- Mo3Ge4Si2 [Pnma]: r2SCAN meta-GGA density 7.73 g/cm³, energy above competing phases 4 meV/atom, cohesive energy 4.89 eV/atom, states at Fermi level 0.10 per eV per atom
- GeSe (germanium selenide) [R-3m]: r²SCAN+rVV10 density 5.30 g/cm³, cohesive energy 3.62 eV/atom [lab value: GeSe (Pnma): cohesive energy = 642 kJ/mol, or 3.33 eV per atom (heats of formation); GeSe (orthorhombic, Pnma): density = 5.529 g/cm³]
- CuAcO2 [R-3m]: r2SCAN meta-GGA density 6.77 g/cm³, cohesive energy 5.73 eV/atom
- Nb3Se2S4 [P-6m2]: DFT (PBE) density 4.53 g/cm³, energy above competing phases 21 meV/atom, cohesive energy 5.26 eV/atom, states at Fermi level 0.97 per eV per atom
- SnGaCuSe4 [I-4]: r²SCAN+rVV10 density 5.49 g/cm³, energy above competing phases 12 meV/atom, cohesive energy 3.56 eV/atom [lab value: SnGaCuSe4 (tetragonal): density = 5.42 g/cm³ (calculated from X-ray cell)]
- murashkoite (iron monophosphide): r2SCAN meta-GGA density 6.36 g/cm³, energy above competing phases -74 meV/atom, cohesive energy 4.47 eV/atom, states at Fermi level 0.10 per eV per atom [lab value: density = 6.07 g/cm³ (orthorhombic)]
- IrUSi3 [I4mm]: r2SCAN meta-GGA density 9.96 g/cm³, energy above competing phases -31 meV/atom, cohesive energy 6.01 eV/atom, states at Fermi level 0.36 per eV per atom
- PtSr [Cmcm]: r²SCAN+rVV10 density 9.06 g/cm³, energy above competing phases 24 meV/atom, cohesive energy 4.86 eV/atom, states at Fermi level 0.14 per eV per atom
- GaPd5P [P4/mmm]: r2SCAN meta-GGA density 10.17 g/cm³, energy above competing phases -18 meV/atom, cohesive energy 4.40 eV/atom, states at Fermi level 0.12 per eV per atom
- Mo2CsAs2 [I4/mmm], nonmagnetic calculation: r²SCAN+rVV10 density 6.58 g/cm³, cohesive energy 4.17 eV/atom, states at Fermi level 0.136 per eV per atom
- Ta2CuPS2 [P63mc]: DFT-LDA density 9.39 g/cm³, states at Fermi level 0.14 per eV per atom
- Pd2Hf3Ca [P4/mmm], nonmagnetic calculation: r2SCAN meta-GGA density 10.46 g/cm³, cohesive energy 5.37 eV/atom, states at Fermi level 0.83 per eV per atom
- BaBr2O3 [Cmc21]: r2SCAN meta-GGA density 4.11 g/cm³, energy above competing phases 167 meV/atom
- CdPb2F6 [Immm]: r2SCAN meta-GGA density 7.49 g/cm³, energy above competing phases 13 meV/atom, cohesive energy 3.85 eV/atom
- tetragonal scheelite bismuth vanadate [I41/a]: r²SCAN+rVV10 density 7.13 g/cm³, energy above competing phases -74 meV/atom, cohesive energy 5.32 eV/atom [lab value: BiVO4 (pucherite, Pbcn): density = 6.57 g/cm³]
- Lu2PtH2 [P-3m1]: r2SCAN meta-GGA density 11.90 g/cm³, cohesive energy 4.61 eV/atom, states at Fermi level 0.49 per eV per atom
- MnBrCl [Pmm2]: r²SCAN+rVV10 density 3.40 g/cm³, energy above competing phases 79 meV/atom, cohesive energy 3.45 eV/atom
- V3Rh2AlO12 [Cmcm]: DFT-LDA density 4.75 g/cm³
- Y2LiRbO4 [R3m]: r2SCAN meta-GGA density 4.56 g/cm³, energy above competing phases 57 meV/atom, cohesive energy 5.76 eV/atom
- Ir2CsSb2 [I4/mmm]: r2SCAN meta-GGA density 9.01 g/cm³, energy above competing phases -19 meV/atom, cohesive energy 4.40 eV/atom, states at Fermi level 0.28 per eV per atom
- CuNF [P-3m1]: r²SCAN+D4 density 4.25 g/cm³
- AgPdMg2 [Fm-3m]: r2SCAN meta-GGA density 6.52 g/cm³, energy above competing phases 7 meV/atom, cohesive energy 3.06 eV/atom, states at Fermi level 0.31 per eV per atom
- Nb8TiLa [P4/nmm]: DFT (PBE) density 7.85 g/cm³, energy above competing phases 44 meV/atom, cohesive energy 6.50 eV/atom, states at Fermi level 1.52 per eV per atom
- Mg2GaB3 [P3m1], no spin: r2SCAN meta-GGA density 3.56 g/cm³, cohesive energy 4.25 eV/atom, states at Fermi level 0.185 per eV per atom
- ZrPuSb [I4/mmm]: r²SCAN+rVV10 density 9.68 g/cm³, energy above competing phases 44 meV/atom, cohesive energy 4.90 eV/atom, states at Fermi level 0.93 per eV per atom
- ZrCu4Al8 [I4/mmm]: r2SCAN meta-GGA density 4.96 g/cm³, energy above competing phases 34 meV/atom, cohesive energy 4.14 eV/atom, states at Fermi level 0.27 per eV per atom
- Ni3K2S2 [R-3m]: DFT (PBE) density 3.13 g/cm³, energy above competing phases 101 meV/atom, cohesive energy 3.68 eV/atom, states at Fermi level 0.55 per eV per atom
- CrV [P4/nmm]: DFT (PBE) density 6.90 g/cm³, energy above competing phases 21 meV/atom, cohesive energy 4.81 eV/atom, states at Fermi level 0.79 per eV per atom
- Ga3Dy [Pm-3m]: r2SCAN meta-GGA density 8.15 g/cm³, energy above competing phases 34 meV/atom, states at Fermi level 0.40 per eV per atom
- SrCN2 (strontium cyanamide) [I4/mcm]: r²SCAN+rVV10 density 3.86 g/cm³, cohesive energy 5.82 eV/atom
- antifluorite Rh2As: r2SCAN meta-GGA density 10.11 g/cm³, energy above competing phases -116 meV/atom, cohesive energy 5.11 eV/atom, states at Fermi level 0.34 per eV per atom
- NaBiO3 [R3c]: r2SCAN meta-GGA density 7.06 g/cm³, energy above competing phases 44 meV/atom, cohesive energy 3.59 eV/atom [lab value: NaBiO3 (R-3): density = 6.5 g/cm³ (given as relative density)]